Computed values

CsKMnCl4Br2 (I-4m2, tetragonal); TM (remark: doubtful: it includes the strain energy of another functional's geometry); formation energy per atom: -1.5 eV per atom
(100) CaCo2As2 surface (P4/nmm, tetragonal), 4.0 Å thin film; LDA; computed electronic band gap: 0.0 eV
K2PdS2 (Immm); HISS; computed electronic band gap: 2.8 eV
(100) Ba2Cu2O3 surface (C2/m, monoclinic), 12.9 Å thin film; r2SCAN; EA: 1.4 eV
Ti2SnN (P6_3/mmc, hexagonal); PET-OMAD-S (machine-learned potential); C44: 78.06 GPa; Poisson's ratio (Hill): 0.305; polycrystalline longitudinal sound velocity: 5.748 km s⁻¹; polycrystalline transverse sound velocity: 3.045 km s⁻¹; elastic-constant Debye temperature T_D: 420.5 K
MgTl2SnS4 (I-42m), neutral Sn vacancy, 32-atom cell, from the pure elements; HSE06 (remark: doubtful: it includes the strain energy of another functional's geometry); formation enthalpy: 6.7 eV
Zr4AuN3 (P6_3/mmc, hexagonal), neutral gold-site vacancy, 48 atoms per supercell; r²SCAN+SOC; electronic density of states near the Fermi level (within about 0.4 eV): 0.399 states/eV per atom
TiMo3S4Se2Te2 (Cm); rVV10 (remark: doubtful: the cell and its end members may not have kept one structure); ΔE_mix vs. Pm Mo2S2SeTe and Pm Ti2S2SeTe: 28.96 meV/atom
La2Cu2O5 (C2/m, monoclinic); WC (remark: doubtful: it includes the strain energy of another functional's geometry); formation energy per atom: -2.3 eV per atom
ZrTi3N (Pm-3m), neutral Ti-on-Zr antisite, 35-atom cell, from the pure elements; HSE06 (remark: doubtful: it includes the strain energy of another functional's geometry); formation enthalpy: -0.3 eV
TaNiGe (Pnma); TM; electronic density of states near the Fermi level (within about 0.4 eV): 0.555 states/eV per atom
(100) LaZnRhGe2 surface (I-4m2, tetragonal), 4.2 Å thin film; PET-OMat-S (machine-learned potential); E_surf: 1.0 J/m2
(100) ZrPt7Ge2 surface (I4/mmm, tetragonal), 4.0 Å thin film; PBEsol; WF: 4.9 eV
VNi6Si (P4/mmm), Pt substituting for Ni (next to 8 Ni and 4 Si), 4.17% Pt; HSE06 (remark: doubtful: the average over energy may be far from the value at the Fermi level itself, and can even change the other way); electronic density of states near the Fermi level (within about 0.4 eV): 0.487 states/eV per atom
La2Y3GaSe4 (Cm, monoclinic); PET-OMAD-S (machine-learned potential); K_0: 71 GPa
Hf4ZnSnN2 (P-6m2, hexagonal); r2SCAN; unit-cell edge length a: 3.236 angstrom; c-axis length: 14.08 angstrom